Relaxed structures from a DFT study of Cl on S's site at the perfect screw dislocation in ZnS (F-43m)

They can include metastable forms and reference structures, such as a clean host or a free molecule. Learned potentials proposed many of the starting structures, and made any amorphous part.

The defect in the dipole's cell (ClS287Zn288, charge +1), relaxed in r2SCAN:
576
Lattice="20.1315 -18.6379 1.9058 19.5898 18.6379 -1.9058 0 0 15.2456" pbc="T T T"
Zn 27.193 9.746 -0.751
Zn 25.004 6.641 -0.664
Zn 13.935 9.669 -0.694
S 22.785 5.837 -0.558
S 24.979 8.969 -0.605
S 13.948 11.99 -0.637
S 18.366 8.931 -0.535
Zn 20.572 9.724 -0.535
S 20.551 12.041 -0.397
Zn 16.133 12.781 -0.438
Zn 22.748 12.843 -0.437
S 16.101 15.098 -0.188
S 22.697 15.166 -0.206
Zn 18.279 15.909 -0.133
S 1.879 -0.381 0.165
Zn 4.058 0.429 0.216
Zn 37.176 0.355 0.247
S 34.991 -0.457 0.336
Zn 11.919 -2.746 0.4
S 8.468 -0.35 0.411
S 4.029 2.752 0.444
S 29.671 -3.43 0.543
Zn 32.729 3.447 0.635
Zn 6.217 3.539 0.618
Zn 30.501 0.353 0.744
S 6.222 5.866 0.666
Zn 29.655 -5.763 0.776
S 30.517 2.681 0.838
S 32.711 5.784 0.783
Zn 8.427 6.614 0.885
Zn 10.627 9.722 0.947
Zn 28.302 6.614 1.018
Zn 9.798 -5.763 1.125
S 10.653 2.681 1.066
S 12.846 5.783 1.121
S 28.289 8.948 1.128
Zn 10.631 0.352 1.159
S 26.084 5.864 1.238
S 15.048 8.891 1.232
S 7.592 -6.558 1.305
Zn 12.855 3.444 1.269
Zn 26.099 3.534 1.286
Zn 15.029 6.572 1.278
Zn 23.889 9.757 1.317
S 9.807 -3.431 1.36
S 17.264 2.681 1.448
Cl 19.473 5.815 1.382
Zn 21.9 6.695 1.365
S 21.665 8.965 1.385
Zn 17.227 9.688 1.366
Zn 31.783 -2.742 1.506
S 28.333 -0.351 1.495
S 23.901 2.742 1.462
Zn 19.478 3.239 1.511
S 17.248 12.005 1.464
S 23.862 12.077 1.451
Zn 19.437 12.811 1.523
Zn 5.294 -2.66 1.633
S 15.122 -0.46 1.571
S 21.741 -0.382 1.741
Zn 17.303 0.324 1.662
Zn 23.929 0.409 1.691
Zn 21.577 15.941 1.73
S 19.393 15.13 1.751
S 19.664 -3.509 2.062
Zn 15.254 -2.772 2.077
Zn 21.849 -2.711 2.081
S 5.166 -0.357 2.104
S 38.302 -0.416 2.123
Zn 0.764 0.394 2.093
S 26.285 -3.45 2.225
Zn 19.748 -15.154 2.319
S 17.517 -6.635 2.348
Zn 19.708 -5.841 2.289
S 13.083 -3.558 2.312
Zn 28.455 -2.623 2.296
Zn 33.845 0.313 2.291
Zn 7.336 0.45 2.319
S 17.555 -15.954 2.366
S 19.742 -12.823 2.427
Zn 21.937 -12.027 2.44
S 21.94 -9.694 2.425
Zn 17.524 -8.967 2.446
S 24.133 -6.569 2.36
Zn 15.327 -12.083 2.531
Zn 24.137 -8.904 2.492
Zn 26.334 -5.789 2.472
S 31.668 -0.519 2.501
S 33.83 2.653 2.509
S 7.333 2.768 2.536
S 15.326 -9.751 2.578
Zn 13.106 -5.875 2.553
S 28.56 -9.689 2.681
S 30.765 -6.583 2.729
Zn 31.61 6.582 2.716
Zn 29.407 3.48 2.789
S 9.538 5.816 2.821
Zn 10.907 -8.919 2.861
Zn 9.533 3.481 2.927
S 29.401 5.816 2.894
S 11.737 8.917 2.883
S 10.902 -6.584 2.985
Zn 11.735 6.584 2.999
Zn 13.935 9.667 3.13
Zn 27.192 9.745 3.061
Zn 32.964 -5.868 3.163
Zn 6.48 -5.78 3.243
S 11.803 -0.521 3.216
S 13.965 2.65 3.208
S 27.199 2.765 3.182
S 16.152 5.768 3.193
Zn 25.004 6.639 3.167
S 24.978 8.968 3.207
S 13.947 11.989 3.175
S 22.783 5.838 3.289
S 18.368 8.916 3.264
Zn 20.569 9.72 3.32
S 32.947 -3.556 3.406
Zn 8.592 -2.619 3.42
Zn 13.976 0.302 3.43
Zn 27.206 0.445 3.399
S 20.605 2.712 3.436
Zn 16.152 3.426 3.353
Zn 22.809 3.498 3.363
S 20.55 12.039 3.415
Zn 16.133 12.78 3.375
Zn 22.747 12.842 3.382
S 6.422 -3.447 3.491
Zn 18.253 6.638 3.457
Zn 35.117 -2.758 3.643
S 18.44 -0.418 3.596
S 25.032 -0.361 3.614
Zn 20.632 0.359 3.636
S 16.101 15.097 3.623
S 22.697 15.165 3.606
Zn 18.279 15.908 3.679
Zn 18.549 -2.746 3.946
S 16.37 -3.544 4.001
S 22.97 -3.476 4.016
S 1.878 -0.382 3.976
Zn 4.058 0.429 4.028
Zn 25.156 -2.672 4.083
S 34.991 -0.456 4.147
Zn 37.176 0.355 4.059
S 20.861 -15.919 4.212
S 20.821 -6.602 4.207
Zn 23.014 -5.809 4.244
Zn 11.919 -2.746 4.213
S 8.468 -0.35 4.222
Zn 16.439 -15.19 4.294
Zn 23.05 -15.118 4.259
S 23.048 -12.788 4.349
Zn 18.631 -12.063 4.34
S 18.633 -9.73 4.35
Zn 20.828 -8.936 4.323
Zn 16.408 -5.871 4.25
S 4.029 2.751 4.255
S 16.433 -12.856 4.42
S 25.25 -9.668 4.414
S 14.217 -6.651 4.447
S 27.454 -6.559 4.409
S 29.671 -3.431 4.354
Zn 32.729 3.447 4.447
Zn 6.217 3.539 4.43
Zn 25.244 -12.001 4.464
Zn 14.219 -8.979 4.497
S 6.223 5.866 4.478
Zn 27.453 -8.896 4.559
Zn 29.655 -5.763 4.589
Zn 30.501 0.353 4.556
S 32.711 5.784 4.594
S 12.009 -9.721 4.737
S 30.518 2.681 4.651
Zn 8.428 6.613 4.697
Zn 28.303 6.614 4.831
Zn 10.628 9.721 4.76
Zn 9.797 -5.763 4.937
S 10.652 2.68 4.877
S 12.847 5.78 4.93
S 28.289 8.948 4.94
Zn 10.631 0.351 4.971
S 15.059 8.883 5.041
S 7.591 -6.559 5.117
Zn 12.855 3.442 5.084
Zn 26.092 3.532 5.1
S 26.089 5.862 5.055
Zn 15.035 6.554 5.101
Zn 23.88 9.745 5.134
S 9.807 -3.431 5.172
S 19.485 5.801 5.201
Zn 21.679 6.628 5.199
S 21.675 8.948 5.204
Zn 17.244 9.686 5.187
Zn 31.783 -2.742 5.318
S 28.333 -0.351 5.307
S 17.28 2.673 5.263
S 23.896 2.747 5.277
Zn 19.463 3.46 5.327
S 17.249 12.005 5.274
S 23.862 12.071 5.263
Zn 19.438 12.81 5.338
Zn 5.293 -2.661 5.446
S 15.126 -0.46 5.382
Zn 17.31 0.334 5.476
Zn 23.928 0.417 5.503
Zn 21.577 15.941 5.543
S 21.745 -0.388 5.558
S 19.393 15.131 5.562
S 19.664 -3.511 5.873
Zn 15.254 -2.77 5.889
Zn 21.85 -2.714 5.895
S 5.166 -0.357 5.916
S 38.301 -0.416 5.934
Zn 0.764 0.394 5.905
S 26.285 -3.45 6.037
Zn 19.748 -15.154 6.131
Zn 19.707 -5.842 6.101
S 13.083 -3.558 6.124
Zn 28.455 -2.623 6.107
Zn 33.845 0.313 6.102
Zn 7.336 0.45 6.131
S 17.555 -15.954 6.178
S 19.742 -12.823 6.239
S 21.94 -9.694 6.236
S 17.517 -6.637 6.159
S 24.133 -6.569 6.171
Zn 15.327 -12.084 6.342
Zn 21.937 -12.027 6.252
Zn 17.523 -8.968 6.258
Zn 24.137 -8.904 6.303
Zn 26.334 -5.789 6.283
S 31.668 -0.52 6.312
S 33.831 2.653 6.321
S 7.333 2.768 6.347
S 15.326 -9.752 6.389
Zn 13.106 -5.874 6.365
S 28.56 -9.69 6.492
S 30.765 -6.583 6.54
Zn 31.61 6.582 6.528
Zn 29.405 3.481 6.601
S 9.54 5.817 6.631
Zn 10.906 -8.919 6.673
Zn 9.533 3.481 6.738
S 29.403 5.816 6.707
S 11.741 8.916 6.694
S 10.902 -6.584 6.796
Zn 11.739 6.582 6.811
Zn 13.943 9.662 6.936
Zn 27.191 9.745 6.874
Zn 32.964 -5.869 6.976
S 11.804 -0.52 7.027
S 13.966 2.65 7.019
S 27.198 2.765 6.994
S 16.165 5.777 7.01
Zn 24.984 6.64 6.973
S 24.982 8.969 7.02
S 13.949 11.986 6.985
Zn 6.477 -5.782 7.056
Zn 16.156 3.441 7.148
S 22.782 5.846 7.086
Zn 18.355 6.576 7.108
S 18.366 8.904 7.081
Zn 20.558 9.714 7.118
S 32.947 -3.557 7.217
Zn 8.591 -2.619 7.232
Zn 13.977 0.305 7.24
Zn 27.205 0.446 7.211
S 20.595 2.713 7.227
Zn 22.787 3.513 7.179
S 20.551 12.038 7.228
Zn 16.136 12.776 7.187
Zn 22.746 12.84 7.192
S 6.421 -3.448 7.302
S 18.441 -0.421 7.408
S 25.032 -0.36 7.425
Zn 20.625 0.379 7.44
S 16.101 15.095 7.435
S 22.697 15.164 7.418
Zn 35.117 -2.759 7.455
Zn 18.279 15.908 7.491
S 16.37 -3.544 7.812
S 22.97 -3.477 7.829
Zn 18.55 -2.744 7.758
S 1.879 -0.382 7.788
Zn 4.058 0.429 7.84
Zn 25.156 -2.67 7.894
Zn 37.176 0.355 7.871
S 20.861 -15.919 8.024
S 20.821 -6.603 8.019
Zn 11.92 -2.745 8.024
S 34.991 -0.457 7.959
S 8.468 -0.35 8.033
Zn 16.439 -15.19 8.105
Zn 23.05 -15.118 8.07
Zn 20.828 -8.936 8.135
Zn 16.408 -5.87 8.061
Zn 23.014 -5.81 8.056
S 4.029 2.751 8.067
S 16.433 -12.856 8.231
S 23.048 -12.788 8.16
Zn 18.631 -12.063 8.151
S 18.633 -9.73 8.161
S 25.25 -9.668 8.226
S 27.454 -6.559 8.221
S 29.671 -3.431 8.166
Zn 6.217 3.539 8.241
Zn 25.244 -12.001 8.275
Zn 14.219 -8.979 8.308
S 14.217 -6.651 8.259
Zn 32.728 3.447 8.259
S 6.223 5.866 8.289
Zn 27.454 -8.896 8.371
Zn 29.655 -5.763 8.4
Zn 30.501 0.353 8.368
S 32.712 5.784 8.406
S 12.009 -9.721 8.548
S 30.517 2.681 8.462
Zn 8.428 6.613 8.507
Zn 28.3 6.614 8.641
Zn 10.63 9.721 8.568
Zn 9.797 -5.763 8.748
S 10.652 2.681 8.688
S 12.851 5.783 8.742
Zn 10.631 0.353 8.781
S 28.291 8.948 8.751
S 7.592 -6.558 8.929
Zn 12.856 3.445 8.891
Zn 26.087 3.535 8.91
S 26.087 5.864 8.861
Zn 15.048 6.555 8.899
S 15.058 8.884 8.854
Zn 23.873 9.742 8.941
S 9.807 -3.431 8.983
S 19.479 5.807 9.004
Zn 21.674 6.615 8.992
S 21.673 8.943 9.009
Zn 17.249 9.676 8.985
Zn 31.783 -2.742 9.129
S 28.333 -0.351 9.118
S 17.285 2.679 9.068
S 23.893 2.748 9.085
Zn 19.475 3.473 9.117
S 17.249 12.001 9.086
S 23.863 12.07 9.074
Zn 19.437 12.809 9.145
S 15.128 -0.459 9.193
Zn 5.293 -2.661 9.257
Zn 17.311 0.344 9.282
Zn 23.924 0.42 9.313
S 21.742 -0.386 9.365
S 19.393 15.131 9.373
Zn 21.577 15.941 9.353
S 19.665 -3.511 9.684
Zn 15.255 -2.768 9.699
Zn 21.849 -2.71 9.704
S 5.166 -0.358 9.727
S 38.302 -0.416 9.745
Zn 0.764 0.394 9.716
S 26.285 -3.45 9.848
Zn 19.748 -15.154 9.942
Zn 19.707 -5.842 9.912
S 13.084 -3.557 9.935
Zn 28.455 -2.623 9.918
Zn 33.845 0.313 9.914
Zn 7.336 0.45 9.942
S 17.556 -15.954 9.989
S 21.94 -9.694 10.048
S 17.517 -6.636 9.971
S 24.133 -6.569 9.983
S 19.742 -12.823 10.05
Zn 21.937 -12.027 10.063
Zn 17.523 -8.968 10.069
Zn 24.137 -8.904 10.115
Zn 26.334 -5.789 10.094
S 31.668 -0.52 10.124
S 33.831 2.653 10.132
Zn 15.327 -12.084 10.154
S 15.326 -9.752 10.201
Zn 13.107 -5.874 10.176
S 7.332 2.768 10.159
S 28.562 -9.689 10.303
Zn 31.61 6.582 10.339
S 30.766 -6.584 10.351
Zn 29.404 3.481 10.411
S 9.538 5.817 10.442
Zn 10.907 -8.918 10.484
Zn 9.533 3.482 10.548
S 29.403 5.816 10.517
S 11.74 8.917 10.505
S 10.903 -6.584 10.608
Zn 11.737 6.583 10.616
Zn 13.942 9.664 10.743
Zn 27.192 9.745 10.683
Zn 32.966 -5.87 10.785
S 11.804 -0.52 10.838
S 13.966 2.651 10.829
S 27.197 2.765 10.803
S 16.164 5.779 10.823
Zn 24.985 6.64 10.777
S 24.983 8.97 10.829
S 13.949 11.987 10.797
Zn 6.477 -5.782 10.866
Zn 16.156 3.442 10.943
S 22.783 5.846 10.894
Zn 18.355 6.578 10.883
S 18.365 8.907 10.895
Zn 20.559 9.715 10.913
S 32.947 -3.557 11.028
Zn 8.592 -2.62 11.043
Zn 13.978 0.306 11.047
Zn 27.204 0.445 11.021
S 20.593 2.715 11.035
Zn 22.786 3.514 10.985
S 20.551 12.039 11.037
Zn 16.135 12.779 10.992
Zn 22.746 12.84 10.999
S 6.422 -3.448 11.114
S 18.441 -0.42 11.217
S 25.031 -0.36 11.234
Zn 20.625 0.381 11.244
S 16.101 15.097 11.246
S 22.698 15.165 11.229
Zn 35.117 -2.758 11.265
Zn 18.279 15.909 11.301
S 16.37 -3.544 11.623
S 22.97 -3.476 11.639
Zn 18.55 -2.743 11.567
S 1.879 -0.382 11.599
Zn 25.156 -2.67 11.705
Zn 4.058 0.429 11.651
Zn 37.176 0.355 11.682
S 20.861 -15.919 11.835
S 20.821 -6.602 11.831
Zn 11.92 -2.745 11.834
S 34.991 -0.456 11.77
S 8.467 -0.35 11.845
Zn 16.439 -15.19 11.917
Zn 23.05 -15.118 11.882
Zn 20.828 -8.935 11.946
Zn 16.408 -5.87 11.872
Zn 23.014 -5.808 11.867
S 4.029 2.751 11.878
S 16.434 -12.856 12.043
S 23.048 -12.788 11.972
Zn 18.631 -12.063 11.963
S 18.633 -9.73 11.973
S 25.251 -9.668 12.037
S 27.454 -6.559 12.032
S 29.671 -3.431 11.977
Zn 25.244 -12.001 12.086
Zn 14.219 -8.979 12.12
S 14.217 -6.651 12.07
Zn 32.728 3.448 12.07
Zn 6.217 3.539 12.053
S 6.223 5.866 12.101
Zn 27.454 -8.896 12.181
Zn 29.655 -5.763 12.21
Zn 30.501 0.353 12.179
S 32.711 5.784 12.218
S 30.517 2.681 12.273
Zn 8.428 6.614 12.318
S 12.01 -9.721 12.36
Zn 10.628 9.722 12.379
S 10.652 2.681 12.5
Zn 28.303 6.614 12.451
Zn 9.798 -5.762 12.559
Zn 10.63 0.352 12.591
S 12.842 5.782 12.553
S 28.29 8.948 12.563
S 7.593 -6.557 12.74
Zn 12.855 3.443 12.699
Zn 26.091 3.533 12.719
S 26.089 5.863 12.667
Zn 15.029 6.559 12.693
S 15.057 8.887 12.666
Zn 23.881 9.746 12.747
S 9.808 -3.43 12.795
S 19.486 5.804 12.805
Zn 21.681 6.631 12.784
S 21.676 8.95 12.814
Zn 17.242 9.695 12.781
Zn 31.783 -2.742 12.94
S 28.332 -0.351 12.929
S 17.281 2.676 12.873
S 23.893 2.747 12.895
Zn 19.463 3.463 12.913
S 17.248 12.01 12.897
S 23.863 12.072 12.884
S 15.127 -0.459 13.004
Zn 19.439 12.813 12.953
Zn 5.293 -2.661 13.068
Zn 17.311 0.337 13.089
Zn 23.928 0.417 13.123
S 21.743 -0.384 13.172
S 19.394 15.132 13.185
Zn 21.578 15.942 13.164
S 19.664 -3.509 13.496
Zn 15.255 -2.769 13.51
Zn 21.849 -2.711 13.515
S 5.166 -0.357 13.539
Zn 0.764 0.394 13.527
S 38.302 -0.415 13.557
Zn 19.707 -5.84 13.723
S 13.084 -3.557 13.747
S 26.285 -3.45 13.659
Zn 28.455 -2.623 13.73
Zn 33.845 0.313 13.725
S 17.556 -15.954 13.8
Zn 19.748 -15.154 13.754
S 17.517 -6.635 13.782
S 24.133 -6.569 13.794
Zn 7.336 0.45 13.753
S 19.742 -12.823 13.862
Zn 21.937 -12.027 13.875
S 21.94 -9.694 13.859
Zn 17.524 -8.967 13.881
Zn 24.137 -8.903 13.926
Zn 26.334 -5.789 13.905
S 31.668 -0.519 13.935
S 33.831 2.653 13.943
Zn 15.327 -12.083 13.965
S 15.326 -9.751 14.012
Zn 13.107 -5.874 13.987
S 7.333 2.768 13.97
S 28.56 -9.689 14.114
S 30.765 -6.583 14.163
Zn 29.406 3.481 14.222
Zn 31.61 6.582 14.15
Zn 10.907 -8.918 14.295
S 9.537 5.817 14.255
S 29.401 5.816 14.329
S 11.737 8.917 14.317
S 10.903 -6.583 14.419
Zn 9.533 3.482 14.36
Zn 11.735 6.584 14.431
Zn 18.242 6.662 14.514
Zn 32.965 -5.868 14.595
S 11.803 -0.52 14.65
S 13.964 2.651 14.641
S 27.198 2.765 14.614
S 16.141 5.772 14.637
Zn 6.478 -5.781 14.676
Zn 16.154 3.428 14.743
S 32.947 -3.556 14.84
Zn 27.206 0.444 14.832
S 20.597 2.725 14.838
Zn 22.807 3.499 14.802
S 6.422 -3.447 14.925
Zn 8.592 -2.619 14.854
Zn 13.976 0.304 14.858
S 18.441 -0.414 15.03
S 25.032 -0.361 15.046
Zn 35.117 -2.758 15.076
Zn 20.632 0.367 15.052
S 16.371 -3.542 15.435
Zn 18.55 -2.742 15.38
S 22.97 -3.475 15.451
Zn 25.157 -2.672 15.517
S 20.861 -15.918 15.647
S 20.821 -6.601 15.642
Zn 16.439 -15.19 15.728
Zn 23.05 -15.118 15.693
Zn 16.408 -5.869 15.684
Zn 23.014 -5.809 15.678
S 23.048 -12.788 15.783
Zn 18.631 -12.063 15.774
S 18.633 -9.73 15.784
S 25.25 -9.668 15.848
Zn 20.828 -8.935 15.757
S 27.454 -6.559 15.843
S 16.434 -12.856 15.854
Zn 25.244 -12.001 15.898
Zn 14.219 -8.979 15.931
S 14.218 -6.65 15.882
Zn 27.454 -8.896 15.993
S 12.01 -9.721 16.171
